DFT results

DFT (r2SCAN) run on orthorhombic PtNi3Ta6 (Amm2) finished: mean Pt–neighbor distance (9 nearest neighbors) = 2.667 angstrom